We ran r²SCAN on Hf3Ni4Bi2Sb2 [I-42m, #121] (at 600 K) and found that its intragrain lattice thermal conductivity along a for a grain size of 100 nm is 2.5 W/(m·K), its grain-interior phonon thermal conductivity parallel to b at 100 nm grain size is 2.5 W/(m·K) and its κL ∥ c (within one 100 nm grain) is 2.3 W/(m·K).
When scheelite-type barium tungstate [I41/a, #88] is calculated with r²SCAN, the highest LO frequency of the IR-active modes is 901 1/cm.